Calculations on the decomposition of surface-bound NH3 to surface-bound NH2 and H on Mo(110) with 1.8 coadsorbed CH2CHCH2 per nm² (cell cross-section 1.12 nm^2) with harmonic transition-state theory on RPBE//rev-vdW-DF2 yield a log10 of the forward rate constant in s⁻¹ (200 °C) of 5.9, a log10 of the forward rate constant in s⁻¹ (300 °C) of 7.1, a log10 of the forward rate constant in s⁻¹ (400 °C) of 7.8 and a log10 of the backward rate constant in s⁻¹ (300 °C, per site at unit coverages) of -0.7.

Calculations on the gas-phase reaction GeMe3(nPr) → GeMe3 + nPr with CCSD(T)//PBE0-D3(BJ) yield a bond dissociation enthalpy at 298 K of 329.4 kJ/mol.